DFT results

amorphous In-Ga-Zn oxide (In:Ga:Zn = 2:1:3), O atom (neighbours Zn at 2.03 Å (which has 4 O), Zn at 2.09 Å (4 O), In at 2.20 Å (4 O), In at 2.20 Å (6 O); 4.89 Å from the defect) at an O vacancy holding one H (charge 0; as H on metal; the missing O was bonded to 2 In and 1 Zn; nearest metals Zn at 1.8 Å, In at 2.1 Å, In at 2.3 Å, In at 3.4 Å and Zn at 3.4 Å); r2SCAN (remark: a learned potential made the glass; it may ionize in a larger cell; this form is never the stable one in HSE06); s-channel spin population in the atom's projector augmented-wave sphere 0.006 electrons; l = 1 projected spin population in the atom's PAW augmentation sphere 0.053 electrons
HCl/GaN(10-10) adsorption system with a bare substrate, coverage 1.01 per nm², reacted: split into Cl (on Ga) and H (on N), 1 Cl-H bond opened; r2SCAN+rVV10; nonlocal vdW term of the adsorption energy -0.13 eV
solid B3N3H12 (SMILES [BH2-]1[NH2+][BH2-][NH2+][BH2-][NH2+]1), molecular crystal, space group Pbcm, 4 formula units per primitive cell; rev-vdW-DF2; average boron–nitrogen bond length 1.578 Å; intermolecular d_min(B···H) 2.46 Å; shortest H···H contact between neighboring molecules 2.01 Å; shortest B···B contact between neighboring molecules 3.63 Å
Ir (space group Fm-3m), interstitial H, another low site, H next to 4 Ir, 1.67 Å from the nearest ideal Ir site; PBEsol on rescaled r2SCAN geometries (remark: not checked against measurements); energy relative to the most stable r2SCAN site (H with 6 Ir neighbors) excluding zero-point energy 0.32 eV
substitutional phosphorus impurity on a host site 4.0 Å below the stepped (321) face of molybdenum; rev-vdW-DF2 (remark: this method missed its lab check on pure metals); E_subst for P replacing Mo, with μ(P) = E(PH₃, gas) − (3/2)E(H₂, gas) and μ(Mo) = E(solid Mo) per atom -0.17 eV
In-Ga-Zn oxide (amorphous, 1:4:1 metal atomic ratio), O atom (bonded to 3 Ga at 1.84 to 1.98 Å), quenched structure 1, no defects; HSE06 on r2SCAN geometries (remark: such values missed their lab check; a learned potential made the glass); ¹⁷O C_Q 6.39 MHz
gaseous TaF3(OH), name: trifluoro(hydroxo)tantalum; ωB97X-D3(BJ); ZPE correction 0.521 eV; harmonic wavenumber of the lowest-frequency vibration 142 cm^-1; harmonic wavenumber of the highest-frequency mode 3976 cm^-1
*CH₃CH(CH₂)OH → *CH₃C(CH₂)OH + *H over Cu(111); r2SCAN+rVV10//rev-vdW-DF2 (remark: the same calculation in rev-vdW-DF2 missed its lab check); energy barrier for the surface reaction from the adsorbed initial state 0.75 eV
pristine W(110), C atom (in C5MoO5; bonded to O and Mo, and to 3 W of the surface; C-O 1.39 Å, C-Mo 2.22 Å, C-surface W 2.12 to 2.23 Å) of the adsorbed product of the step Mo(CO)6 → Mo(CO)5* + CO*, surface concentration Γ = 0.88 nm⁻²; r2SCAN on r2SCAN+rVV10 geometries (remark: the product may have lower forms); ground-state Bader charge of C -0.41 e; q_Bader(C) with the core hole (hole charge included) -0.84 e; gain in QTAIM electron population of the adsorbate due to the core hole (exaggerates the charge transfer) 1.07
clean NiSi(010) (Pnma setting, b the shortest axis), surface Ni atom (bonded to 4 Si, and to Cl and Mo of the adsorbate; 0.3 Å above the adsorbate-free surface's top heavy atom) beside intact adsorbed MoOCl4, surface concentration Γ = 0.89 nm⁻²; r2SCAN on r2SCAN+rVV10 geometries (remark: the thin slab distorts; the surface is metastable, as it has a lower form; at best metastable, as a reacted form is lower); ground-state Bader charge of Ni -0.35 e; q_Bader(Ni) with the core hole (hole charge included) 0.00 e
atomic H adsorbed on Si-terminated tetragonal MoSi2(112) precovered with 7.3 N per nm², 1.24 nm² cell; rev-vdW-DF2 (remark: this method missed its lab check on clean surfaces; the surface itself rearranges; the layer has a lower arrangement that the search missed; may include a further rebuilding of the surface); formation energy w.r.t. H₂ gas -0.54 eV; ΔE_ads relative to the clean surface (positive = weaker adsorption) -0.02 eV
gas-phase dissociative electron attachment e⁻ + Ni(CO)3(py) → Ni(CO)2(py)⁻ + CO, py: pyridine; r2SCAN-D4//ωB97X-D3(BJ) (remark: not checked against measurements); thermodynamic threshold energy at 0 K 0.36 eV
clean anatase TiO₂ (101) slab, top Ti atom (originally bonded to 5 O) carrying 2 HCOO (the surface has 2 H on its O atoms), in-plane supercell area: 1.55 nm2; r2SCAN+rVV10 (remark: a state may be metastable); atomic charge of Ti from Bader analysis 2.35 e; total Bader charge on the ligands -1.38 e; outward displacement of the Ti atom 0.10 Å; shortest bond distance from the Ti atom to the surface 1.85 Å; CN of Ti to the surface (remaining bonds, excluding ligands) 4
free-standing 1T-HfS₂ monolayer with Y at the Hf site; dielectric-dependent range-separated hybrid r2SCAN (remark: a shallow level, mostly set by the cell's size; depends on the cell's size; such values missed their lab check); charge-state transition level (0/-1) referenced to the VBM 0.67 eV; charge-state transition level (0/-1) under the CBM 2.39 eV; ε(0/-1) − E_vac -6.83 eV
wz-GaN with a cation-site Y concentration of 16.7%, (0001) film, -1% epitaxial strain, one Ga₄₀Y₈N₄₈ SQS supercell, single-domain state; r2SCAN (remark: not checked against measurements); C11 296 GPa; C12 140 GPa; C13 116 GPa; C33 298 GPa; C44 73 GPa
corundum (Al₂O₃), nitrogen substitutional on oxygen complexed with the oxygen vacancy, charge 0, spin 1/2, about C1 symmetry, nucleus: O with 4 Al at 1.85 to 1.98 Å, 1.85 Å from the atom with the most spin; HSE06; ¹⁷O A-tensor eigenvalue of smallest magnitude -12.1 MHz; principal component of A(¹⁷O) with the second-largest magnitude -12.2 MHz; ¹⁷O HFC principal value Aii (greatest in magnitude) -21.6 MHz; core spin-polarisation contribution to A_iso(¹⁷O) 2.17 MHz